{"compound": "Rb2PtS2", "space_group": "Immm", "method": "r2SCAN+SOC", "formation enthalpy [eV/atom]": -1.11}
{"compound": "AgInSn", "space_group": "I4mm", "method": "DFT (LDA)", "remark": "doubtful", "electronic density of states near the Fermi level (within about 0.2 eV) [states/eV per atom]": 0.471, "average Fermi velocity [10⁵ m/s]": 10.20}
{"compound": "Na4Au2PBi", "space_group": "Amm2", "method": "DFT (LDA)", "formation enthalpy [eV/atom]": -0.39}
{"compound": "LaHfNbO6", "space_group": "P-31c", "system": "biaxial ε∥ = -0.5%, (0001) plane", "method": "r2SCAN-L", "volume [Å3/atom]": 14.2}